Calculated properties

## ScAgV$_2$O$_7$ (space group C2), W dopant on a vanadium site (W$_{\mathrm{V}}$), 1 out of 6
HSE06 hybrid DFT results
calculated widest gap near the Fermi level: 2.193 eV
calculated gap between filled and empty levels: 2.193 eV
net spin moment of the cell: 1 μB
largest spin moment on one atom: 0.760 μB

## CuSe2Cl (space group P21/c), sheet, 3 layers
r²SCAN+D3(BJ)-ATM results
cleavage energy: 0.28 J/m²

## SnZrCl$_6$ (space group R-3), neutral Zr vacancy (VZr), 32-atom simulation cell
HSE06 hybrid DFT results
calculated widest gap near the Fermi level: 1.355 eV
calculated gap between filled and empty levels: 0.000 eV
largest spin moment on one atom: 0.224 μB

## ordered Y$_2$CoIn$_{0.5}$Ga$_{1.5}$ (space group Cm)
PET-OMat-S (machine-learned potential) results
formation energy: -0.49 eV per atom